Calculated properties

AuAg2Sn (P4/mmm), neutral Au_{Ag}, 32-atom host supercell, chemical potentials taken from the elemental phases; PET-MAD-S 1.6 (machine-learned potential); formation energy E_f 0.04 eV